Computed values

r2SCAN+rVV10 gives Al₅AgSe₈ (P-42m, tetragonal) a total magnetic moment per atom of 0.00 μB/atom. RPBE predicts that a (111)-oriented Ir₆Nb₂B surface (Fm-3m, cubic) has a CO adsorption energy using the revised PBE functional of Hammer, Hansen and Nørskov of -1.419 eV. the study of adsorption in HSE06+D4 (starting from r2SCAN's structures) predicts that a (001)-oriented Nb₃Ti₅ surface (Pmm2, orthorhombic) has an adsorption energy of hydrogen from HSE06 with the D4 dispersion correction of -0.97 eV. r2SCAN+U, at the ground state's structure gives ScGdGe₂O₇ (C2, monoclinic) a Ce(III) 5d level depth below E_C (est.) of -0.14 eV.